Computed values

When the recoil ejection of HfCl from the surface of a-HfO2 with 6.7 OH per nm², modified by swapping OH for Cl at 6.7 per nm² (outward normal kick, whole HfCl moiety, anchored by 2 Hf-O and 3 Hf-Cl bonds, Hf 2.37 Å below the highest atom, 1.19 nm² cell, 0 K) is calculated with r2SCAN (remark: not checked against measurements; a learned potential made the glass), the unrelaxed binding energy of HfCl (cost of removal as a neutral unit, all atoms fixed) is 17.80 eV.